Computed values

[PBE] AuGaSSe, sheet, on the lattice of InGaSSe: calculated energy band gap = 0.00 eV
[HSE06@PBE] rhombohedral Al6P5As (R3): calculated energy band gap = 2.61 eV